DFT results

Formula	Symmetry	Case	Theory	Remark	Result
*SiIOH → *SiOH + *I on Mo3Si(110) (Si-terminated)	-	-	r2SCAN+rVV10//rev-vdW-DF2	not checked against measurements	reaction energy (each species adsorbed separately) -0.15 eV
gaseous LaCl3(NCMe)	-	name: (acetonitrile)trichlorolanthanum	ωB97M-V//ωB97X-D3(BJ)	-	root-mean-square radius of the extra electron's orbital in the relaxed anion 1.9 Å
hexagonal La2O3	-	Fe substitutional on La complexed with the La vacancy, at the lowest point of the migration energy curve	HSE	a rival form or path lies close; not checked against measurements	relaxation volume (charge -3, Fermi level at the valence band top) 1.6 Å³; relaxation volume (charge -3, Fermi level at the conduction band bottom) -0.9 Å³
He + Nb system (two neutral atoms in free space)	-	lowest electronic state located, positive if the negative end points away from Nb	scalar-relativistic r2SCAN	-	dipole moment (0.07 Å apart) 0.35 D; dipole moment (0.1 Å apart) 0.24 D; dipole moment (0.125 Å apart) 0.25 D; dipole moment (0.15 Å apart) 0.28 D; dipole moment (0.2 Å apart) 0.36 D; dipole moment (0.25 Å apart) 0.42 D
solid Ni(C4H10O2PS2)2 (C4H10O2PS2 has SMILES CCOP(=S)([S-])OCC)	-	P21/c molecular crystal with 2 formula units in the primitive unit cell	r2SCAN-D4//rev-vdW-DF2	the same calculation in rev-vdW-DF2 missed its lab check on differences between like compounds	static sublimation energy (no vibrations) 148.1 kJ/mol; sublimation enthalpy at 298 K 144.7 kJ/mol; D4 dispersion part of the static sublimation energy 92.8 kJ/mol
InAl7N8	Cm	interstitial As, ordered phase of the alloy	r²SCAN	-	distance from the As atom to its nearest neighbour, N (charge +3) 1.89 Å; distance from the As atom to its nearest neighbour, N (charge +1) 1.74 Å; distance from the As atom to its nearest neighbour, N (charge 0) 1.80 Å; distance from the As atom to its nearest neighbour, N (charge -1) 1.87 Å
amorphous InGaZnO4	-	O atom (bonded to 1 In, 1 Ga and 1 Zn; 3.41 Å from the defect) at interstitial H (charge -1; as H on metal; nearest metals In at 1.9 Å, Ga at 2.0 Å, Zn at 2.6 Å, Ga at 3.1 Å and Zn at 3.4 Å)	r²SCAN	such values missed their lab check; a learned potential made the glass; usually not the lowest form at this charge; the sign means little, as η is near 1	quadrupole coupling C_Q of ¹⁷O 3.57 MHz; field-gradient asymmetry η 0.90
O vacancy in the vicinity of the a-InGaZn4O7/a-HfO2 interface	-	1.0 Å into the amorphous HfO2 from interface 1, total charge +2, reaction: H in the O vacancy + H on a nearby anion → the vacancy + H2	HSE	one path at one site in one model; an end point may not be fully relaxed; not checked against measurements	forward barrier 0.40 eV; reverse barrier 0.13 eV; reaction energy (final less initial state) 0.26 eV
α-cristobalite SiO2(101) with 4.9 single Si-OH groups per nm²	-	reaction O-H* + SiMe3(NEt2) → O-SiMe2(NEt2)* + CH4 (first ligand exchange), 1.63 nm² surface cell	ωB97M-V//r2SCAN+rVV10 with a CCSD(T) cluster correction	r2SCAN+rVV10 missed its lab check on barriers	activation barrier (from the adsorbed state) 2.04 eV; transition-state energy (relative to the separated reactants) 1.08 eV; reverse barrier (from the adsorbed products) 3.24 eV; overall barrier (largest rise from any state to a later one, desorption included) 2.04 eV
Ru(0001), with a quarter layer of O in hcp hollows (2×2)	-	Cl atom (in Cl2Si; bonded to Si) of reacted SiCl4 (split into Cl2Si (on O and Ru) and 2 × Cl (on Ru)), coverage 0.99 per nm²	RPBE ΔSCF on r2SCAN+rVV10 geometries	its lab check passed, but had no case like this; other products may be lower	core-level Cl 2p3/2 binding energy (from the Fermi level, calibrated to one measured line) 198.96 eV
tetragonal BaTiO3	P4mm	C substitutional on Ti, under the most favourable growth conditions for the dopant, Δμ_C = 0 eV and Δμ_Ti = -4.82 eV relative to the elemental phases	r2SCAN with HSE06 band edges	the perfect host is probably unstable at 0 K; not checked against measurements	formation energy with Fermi level at valence band top (charge +3) 0.16 eV; formation energy with Fermi level at valence band top (charge 0) 2.14 eV; formation energy with Fermi level in mid gap 2.14 eV
tetragonal (P4mm) PbTiO3(001) sandwiched between short-circuited Pt(001) electrodes	-	17 cation planes thick, ending in PbO, fcc Pt strained to fit the film, abrupt single-domain model, with Sr in place of all the outermost cations at its top interface, polarized toward the top interface	RPBE on r2SCAN+rVV10 geometries	not checked against measurements; carriers spilled into the film in r2SCAN+rVV10, so barriers and fields reflect a pinned band edge, not the interface	shift of the top interface's electron barrier from the stoichiometric interface's -1.04 eV
the gas-phase dissociation SiH2(NHtBu)⁻ → SiH(NHtBu) + H⁻	-	-	ωB97M-V//ωB97X-D3(BJ)	not checked against measurements	dissociation energy at 0 K 2.43 eV
Ti2GeC MAX phase	P63/mmc	r2SCAN structure	PBEsol + Boltzmann transport with a constant mean free path	the same calculation in r2SCAN missed its lab check; a component's sign depends on the scattering that is assumed	ordinary weak-field Hall coefficient at 295 K (negative if electron-like) (field along a) -1.51 ×10⁻¹⁰ m³/C; ordinary weak-field Hall coefficient at 295 K (negative if electron-like) (field along c) -2.29 ×10⁻¹⁰ m³/C; ordinary weak-field Hall coefficient at 295 K (negative if electron-like) (averaged over directions) -1.77 ×10⁻¹⁰ m³/C
the reaction NH3* → NH2* + H* on Mo(110) precovered with 6.2 Br per nm²	-	1.12 nm² cell	rev-vdW-DF2	-	N-H distance in the transition state (breaking bond) 1.35 Å; magnitude of the transition state's imaginary frequency (rigid slab) 1348 cm-1; net Bader charge on the adsorbate in the transition state -0.31 e; zero-point correction to the forward barrier -0.19 eV
V_O defect in amorphous In-Ga oxide, In/Ga = 1/2	-	180-atom model no. 1	r2SCAN + transition-state theory	a learned potential made the glass; not checked against measurements; a lower path may be missing	log10 of the defect's diffusivity in cm²/s (at 100 °C, Fermi level at the conduction band minimum, with trapping at charge 0) -16.0; log10 of the defect's diffusivity in cm²/s (at 200 °C, Fermi level at the conduction band minimum, with trapping at charge 0) -12.7; log10 of the defect's diffusivity in cm²/s (at 300 °C, Fermi level at the conduction band minimum, with trapping at charge 0) -10.5; log10 of the defect's diffusivity in cm²/s (at 400 °C, Fermi level at the conduction band minimum, with trapping at charge 0) -9.0
a-In-Zn-O (cation ratio In:Zn = 1:1)	-	Zn atom (bonded to 4 O at 1.92 to 1.98 Å), pristine, quenched model 2	r²SCAN	such values missed their lab check; a learned potential made the glass	quadrupole coupling C_Q of ⁶⁷Zn 18.4 MHz; field-gradient asymmetry η 0.71
otherwise clean 2×1 surface of fully strained Si0.5Ge0.5(001) on Si, in-plane strain −2.0%	-	reaction SiH2Cl* → SiHCl* + H* (decomposition of an adsorbed fragment; the group's H moves to a surface Si atom that is two bonds from its site, and its Si atom bonds to a surface Ge atom that is two bonds from its site) at the two atoms of one dimer (Si-SiH2Cl and Si-Cl), 2.36 nm² surface cell	rev-vdW-DF2//r2SCAN+rVV10	not checked against measurements; a state with two lone dangling bonds may have a lower, spin-polarized form; one random arrangement of the alloy	reaction energy 0.03 eV
the aqueous oxidation of the Si-Si bond of SiH2(OH)-SiH(SiH3)2 (a cluster model of silicon) by H2O2	-	3 further explicit waters, etchant at 1 mol/L, multistep oxidation	LC-ωPBE-D3(BJ)/SMD//B3LYP-D4	this method missed its lab check; in ωB97M-V/SMD it lies below a neighboring minimum, so is no barrier from that side	Gibbs energy of the first transition state relative to the separated reactants (Si-O forms and H transfer, 25 °C) 71.5 kJ/mol
HfZrO4	Cmmm	B substitutional on Zr	HSE	-	distance from the B atom to its nearest neighbour, O (charge +3) 1.40 Å; displacement of the B atom from the lattice site (charge +3) 1.12 Å; distance from the B atom to its nearest neighbour, O (charge -1) 1.40 Å; displacement of the B atom from the lattice site (charge -1) 1.21 Å
stack of HfO2 (monoclinic, (010) orientation) between TiN(001) electrodes with its oxygen content raised by 3.7 atoms/nm²	-	Nb on Hf's site (2.9 Å into the monoclinic HfO2(010) from the electrode's outer plane; nearest its centre are Nb at 0.0 Å, O at 1.8 Å and O at 1.9 Å) in a stack	PBEsol on r2SCAN geometries	atoms' shifts narrowly missed their lab check; one small model of the interface	initial-state O 1s binding-energy shift caused by the defect (one atom 3.5 Å from the defect's centre) 0.06 eV; initial-state Ti 2p binding-energy shift caused by the defect (one atom 3.6 Å from the defect's centre) -0.17 eV; initial-state Ti 2p binding-energy shift caused by the defect (one atom 3.7 Å from the defect's centre) -0.08 eV
isolated Co atom dissolved in borosilicate glass (B/Si = 4/15)	-	energetically preferred site of each cell, arithmetic mean over cells	PBEsol on r2SCAN geometries	not checked against measurements; the glass is a bond-switching model; this method may prefer other sites	transition level above valence band (+1/0) 3.27 eV; transition level above valence band (0/-1) 4.31 eV
elementary step CH2NH2* → CH2NH* + H* on Si-terminated MoSi2(10-11) (hexagonal phase)	-	-	optB88-vdW//rev-vdW-DF2	the same calculation in rev-vdW-DF2 missed its lab check; the surface itself rearranges	activation barrier from the adsorbed reactant 0.94 eV
h-BN	P63/mmc	interstitial W, with the pure elements as reservoirs	HSE	a lower state may be missing; a hybrid suits this metal reservoir poorly; not checked against measurements	formation energy with Fermi level in mid gap 6.47 eV; most stable charge with Fermi level in mid gap 1 e; formation energy with Fermi level at valence band top (charge +3) 2.51 eV; formation energy with Fermi level at valence band top (charge +2) 2.53 eV; formation energy with Fermi level at valence band top (charge +1) 3.71 eV; formation energy with Fermi level at valence band top (charge 0) 6.50 eV